Computed values

[AM05] YHfNO2 (I2_12_12_1) (remark: doubtful: it includes the strain energy of another functional's geometry): formation energy per atom = -2.80 eV atom⁻¹
[r²SCAN+D3(BJ)] AlSe2 (P6_3/mmc): formation energy per atom = -0.50 eV atom⁻¹
[DFT (LDA)] Sr2ZrSnO6 (P2_1/c) (remark: doubtful: it includes the strain energy of another functional's geometry): formation energy per atom = -3.32 eV atom⁻¹
[DFT-HSE06] BaLa5Te8 (I-4): formation energy per atom = -1.87 eV atom⁻¹
[DFT-r2SCAN] Mn7Ru (I4/mmm) (remark: not the ground state; doubtful): formation energy per atom = 0.50 eV atom⁻¹
[DFT-HSE06] Pt3Tl2SeS (R3m) (remark: doubtful: it includes the strain energy of another functional's geometry): formation energy per atom = -0.34 eV atom⁻¹
[SevenNet-0 (machine-learned potential)] CeNi2Al3 (P6/mmm): formation energy per atom = -0.63 eV atom⁻¹
[DFT-r2SCAN] RbTaCl6 (R-3m): formation energy per atom = -1.80 eV atom⁻¹ [experiment: RbTaCl6 (phase not stated): formation enthalpy = -1363.9 kJ/mol (single crystal, 298 K)]
[mBEEF] K4Mg2SnSi (Amm2): formation energy per atom = -0.09 eV atom⁻¹
[LAK] SiPdGe (Pnma) (remark: doubtful: it includes the strain energy of another functional's geometry): formation energy per atom = 0.04 eV atom⁻¹
[DFT-r2SCAN] Pt3AgAu (Cm), Cm order: formation energy per atom = -0.01 eV atom⁻¹
[DFT-r2SCAN] Co8Al (I4/mmm) (remark: doubtful: it includes the strain energy of another functional's geometry): formation energy per atom = -0.09 eV atom⁻¹
[optB88-vdW] Ca2Cu3AlGa4 (P-4m2) (remark: doubtful: it includes the strain energy of another functional's geometry): formation energy per atom = -0.37 eV atom⁻¹
[DFT-HSE06] HfZr3Mo2Si4 (Cm) (remark: doubtful: it includes the strain energy of another functional's geometry): formation energy per atom = -0.88 eV atom⁻¹
[DFT-HSE06] Pd2AuTe6 (P-31m) (remark: doubtful: it includes the strain energy of another functional's geometry): formation energy per atom = -0.27 eV atom⁻¹
[DFT-HSE06] Pd3PtTe6 (R3m) (remark: doubtful: it includes the strain energy of another functional's geometry): formation energy per atom = -0.42 eV atom⁻¹
[r²SCAN+rVV10] MnBr2Cl (Ama2): formation energy per atom = -1.20 eV atom⁻¹
[r²SCAN+D3(BJ)] LiAg2PS4 (I-42m): formation energy per atom = -0.57 eV atom⁻¹
[PET-MAD-S 1.6 (machine-learned potential)] C6GeSi5 (P3m1): formation energy per atom = 0.45 eV atom⁻¹
[DFT-HSE06] Ir7Co (Fm-3m): formation energy per atom = -0.08 eV atom⁻¹
[DFT-PBEsol] Mo2Co3Al (Cmmm): formation energy per atom = -0.13 eV atom⁻¹
[optB86b-vdW] Zr2FeSi3 (P6_3/mmc) (remark: doubtful: it includes the strain energy of another functional's geometry): formation energy per atom = -0.68 eV atom⁻¹
[GAM] YTiGe (P4/nmm): formation energy per atom = -0.51 eV atom⁻¹
[DFT-HSE06] Ag3Sb2 (Ibam): formation energy per atom = 0.11 eV atom⁻¹